Computed values

formula; symmetry; system; method; result
hexagonal NiMn4C2As; P-6m2; -; r²SCAN; "C13 93.92 GPa; C33 170.2 GPa; C44 80.57 GPa; max. atomic spin moment m_s 2.736 μ_B; polycrystalline Poisson's ratio ν (Hill average) 0.286; polycrystalline longitudinal sound velocity 5.753 km/s"
HgPbSe; P3m1; on the lattice of HgSnSe; GGA-PBEsol; "C13 41.07 GPa; C33 55.16 GPa; C44 29.60 GPa; polycrystalline Poisson's ratio ν (Hill average) 0.334; polycrystalline longitudinal sound velocity 2.506 km/s; polycrystalline transverse sound velocity 1.250 km/s"
tetragonal PtCoBa2N; P4/mmm; constrained to the Ca2CoPtN lattice; r²SCAN; "C13 121.8 GPa; C33 421.4 GPa; C44 40.84 GPa; polycrystalline Poisson's ratio ν (Hill average) 0.403; polycrystalline longitudinal sound velocity 4.933 km/s; polycrystalline transverse sound velocity 1.987 km/s"
trigonal Al3Ga2InP6; P3m1; -; GGA-PBEsol; "C13 40.91 GPa; C33 172.6 GPa; C44 35.08 GPa; polycrystalline Poisson's ratio ν (Hill average) 0.274; H_V (empirical estimate) 6.586 GPa; polycrystalline longitudinal sound velocity 6.403 km/s"
trigonal VHfS2Se2; P-3m1; constrained to the HfTaS2Se2 lattice; rVV10; "C13 7.94 GPa; C33 31.92 GPa; C44 8.83 GPa; max. atomic spin moment m_s 1.204 μ_B; polycrystalline Poisson's ratio ν (Hill average) 0.240"
rhombohedral Cu2IrBa; R-3m; constrained to the BaNiCu2 lattice; GGA-PBEsol; "C13 34.81 GPa; C33 127.2 GPa; C44 9.58 GPa; polycrystalline Poisson's ratio ν (Hill average) 0.367"
tetragonal ScZn2PN4; I-4; -; GGA-PBEsol; "C13 145.7 GPa; C33 271.0 GPa; C44 85.37 GPa; polycrystalline Poisson's ratio ν (Hill average) 0.323; polycrystalline longitudinal sound velocity 7.458 km/s; polycrystalline transverse sound velocity 3.816 km/s"
tetragonal CdLiRbSe2; I-4m2; -; LDA; "C13 15.02 GPa; C33 48.02 GPa; C44 9.44 GPa; polycrystalline Poisson's ratio ν (Hill average) 0.280; polycrystalline longitudinal sound velocity 3.122 km/s; polycrystalline transverse sound velocity 1.727 km/s"